Q: What does transition-state theory on rev-vdW-DF2//r2SCAN+rVV10 give for the reaction Ru(tmm)(CO)3 → C7H5O3Ru* + H* (by C-H scission; Ru(tmm)(CO)3 = tricarbonyl(trimethylenemethane)ruthenium) at a full inhibitor layer of (dimethylamino)dimethyl(octyl)silane (bound by SiMe2(nOct)(NMe2) → SiC12H28N* + ½ H2; 1.9 per nm²) on clean (0001) surface of ruthenium (1.57 nm² cell, gas at 10 Pa) (remark: not checked against measurements; an unconfirmed saddle; assumes that the H is carried off; no path to this product was searched; with estimated vibrations)?
A: The log10 of the net turnover frequency in s⁻¹ at 150 °C, neglecting competing reactions is -2.3, the log10 of the net turnover frequency in s⁻¹ at 250 °C, neglecting competing reactions is -2.1 and the log10 of the net turnover frequency in s⁻¹ at 350 °C, neglecting competing reactions is -1.9.

Task: estimate the transition-state theory on r2SCAN+rVV10 result for the reaction Ru(tmm)(CO)3 → Ru(tmm)(CO)2* + CO (Ru(tmm)(CO)3 = tricarbonyl(trimethylenemethane)ruthenium) at a full inhibitor layer of (dimethylamino)trimethylsilane (bound by SiMe3(NMe2) + H* → SiC3H9* + C2H7N; 3.1 per nm²), less one molecule per cell, on monoclinic HfO2(-111) hydroxylated to 2.3 OH/nm² at terminal sites and 2.3 OH/nm² at bridging sites (1.31 nm² cell, gas at 10 Pa) (remark: not checked against measurements; the reference layer relaxed to a lower form; with estimated vibrations).
Answer: log10 of the prefactor of the reaction from the adsorbed state in s⁻¹ at 250 °C 14.4 and log10 k_fwd (k_fwd in s⁻¹, adsorbed reactant) at 250 °C -10.1

Q: What does transition-state theory on ωB97M-V//r2SCAN+rVV10 give for the reaction C6H15Si* + H2 → C6H16Si + H* at a full inhibitor layer of butyl(dimethylamino)dimethylsilane (bound by SiMe2(nBu)(NMe2) + H* → SiC6H15* + C2H7N; 2.1 per nm²) on a-SiO2 slab with 4.1 surface OH per nm² (1.45 nm² cell, gas at 10 Pa) (remark: r2SCAN+rVV10 missed its lab check on layers' densities and losses; one patch of a glass that a learned potential made; the slab has a lower form)?
A: The log10 of the net turnover frequency in s⁻¹ at 150 °C, neglecting competing reactions is -29.8, the log10 of the net turnover frequency in s⁻¹ at 250 °C, neglecting competing reactions is -23.7, the log10 of the net turnover frequency in s⁻¹ at 350 °C, neglecting competing reactions is -19.5 and the log10 of the net turnover frequency in s⁻¹ at 450 °C, neglecting competing reactions is -16.5.

Q: What does r2SCAN+rVV10 give for the reaction MoCl5 → MoCl4* + Cl* on hydroxylated hexagonal La2O3(0001), with 10.0 OH per nm² (1.20 nm² cell) (remark: this method missed its lab check on barriers; a higher saddle may lie on the way; a lower path may exist; includes a rearrangement of the surface; other bonds change too; the slab has a lower form; the surface has many forms, and lower ones may exist)?
A: The transition-state energy relative to the adsorbed state is 0.32 eV.

Q: What does r2SCAN+rVV10 give for the reaction Ru(EtCp)2 → C14H17Ru* + H* (by C-H scission; Ru(EtCp)2 = bis(ethylcyclopentadienyl)ruthenium) at a full inhibitor layer of 1-hexene (bound by BuCHCH2 → C6H11* + ½ H2; 2.7 per nm²) on clean (111) surface of copper (1.48 nm² cell) (remark: an unconfirmed saddle)?
A: The length of the reacting C–H bond in the transition-state structure is 1.72 angstrom, the length of the reacting H–Cu bond in the transition-state structure is 1.60 angstrom and the length of the reacting C–Cu bond in the transition-state structure is 2.20 angstrom.

Task: estimate the rev-vdW-DF2//r2SCAN+rVV10 result for the reaction C3H9OSi* + H2O → C3H10OSi + OH* at a full inhibitor layer of (dimethylamino)trimethylsilane (bound by SiMe3(NMe2) + H* → SiC3H9* + C2H7N; 2.8 per nm²) on wurtzite CoO(0001) with 5.7 bridging OH per nm² (a model of cobalt's native oxide) (1.40 nm² cell) (remark: r2SCAN+rVV10 missed its lab check on layers' densities and losses; this method nearly closes the oxide's gap).
Answer: final-state energy with products adsorbed, relative to reactants at infinite separation -0.15 eV, ΔEr for non-interacting reactants going to non-interacting products 0.68 eV, annealed-surface reaction energy, separated reactants to separated products 0.58 eV and energy required to desorb the gaseous product 0.83 eV

Task: estimate the r2SCAN+rVV10 result for a full inhibitor layer of benzenethiol (bound by PhSH → C6H5S* + ½ H2) on clean (110) surface of tungsten (1.48 nm² cell, 2.0 molecules per nm²).
Answer: largest pinhole diameter after desorption of the least strongly bound molecule 6.8 angstrom, fractional surface coverage by the molecules' van der Waals spheres 0.82, diameter of the largest pinhole in the layer 1.6 angstrom and average elevation of the molecules' outermost atoms above the surface 2.9 angstrom

Q: What does optB88-vdW//r2SCAN+rVV10 give for tetrakis(dimethylamido)hafnium adsorbed on a full inhibitor layer of 3-hexyne (bound by hexyne + H* → C6H11*; 3.1 per nm²) on TiN(111), with a full layer of O in the places of the next N, and H on one O in three (1.62 nm² cell) (remark: not checked against measurements)?
A: The E_ads of the molecule (negative = bound) is -0.90 eV.

Q: What does rev-vdW-DF2//r2SCAN+rVV10 give for H2 adsorbed on Si(100)-(2×1), with one H on each dimer atom, carrying the product of Mo(C6H6)2 → Mo(C6H6)* + C6H6 (1.18 nm² cell) (remark: not checked against measurements; a bond of the adsorbed molecule is much longer than in the gas; the precursor's own reaction is doubtful)?
A: The E_ads of the molecule (negative = bound) is -0.69 eV.

Task: estimate the transition-state theory on ωB97M-V//r2SCAN+rVV10 result for the reaction Ru(C5H5)(CO)2* + H2 → RuH(CO)2* + CpH on amorphous WO3 with 4.1 OH per nm² (a model of tungsten's native oxide), carrying the product of O-H* + RuCpEt(CO)2 → O-Ru(C5H5)(CO)2* + C2H6 (1.46 nm² cell, gas at 10 Pa) (remark: not checked against measurements; a lower path may exist; one patch of a glass that a learned potential made; other bonds change too; the precursor's own reaction is doubtful).
Answer: log10 of the net turnover frequency in s⁻¹ at 150 °C, neglecting competing reactions -14.8, log10 of the net turnover frequency in s⁻¹ at 250 °C, neglecting competing reactions -11.0, log10 of the net turnover frequency in s⁻¹ at 350 °C, neglecting competing reactions -8.4 and log10 of the net turnover frequency in s⁻¹ at 450 °C, neglecting competing reactions -6.5

Q: What does transition-state theory on HSE06-D3(BJ)//r2SCAN+rVV10 give for the reaction Ru(PhEt)(Et-chd) → Ru(PhEt)* + Et-chd (Ru(PhEt)(Et-chd) = (1-ethyl-1,4-cyclohexadiene)(ethylbenzene)ruthenium) on a-Al2O3 slab with 7.2 surface OH per nm² (1.11 nm² cell, gas at 10 Pa) (remark: r2SCAN+rVV10 missed its lab check on sticking probabilities; a lower path may exist; an upper limit; from a constrained structure, not a true saddle; one patch of a glass that a learned potential made; the slab has a lower form; with estimated vibrations)?
A: The log10 of the net turnover frequency in s⁻¹ at 150 °C, neglecting competing reactions is -18.4.

Q: What does rev-vdW-DF2//r2SCAN+rVV10 give for the reaction C4H9S* → C4H8 + SH* at a full inhibitor layer of butanethiol (bound by BuSH → C4H9S* + ½ H2; 5.7 per nm²) on bare Ir(111) (1.59 nm² cell) (remark: r2SCAN+rVV10 missed its lab check on layers' densities and losses)?
A: The reaction energy ΔE, products in the adsorbed state is 0.84 eV, the E_rxn, separated final state is 1.28 eV and the energy required to desorb the gaseous product is 0.44 eV.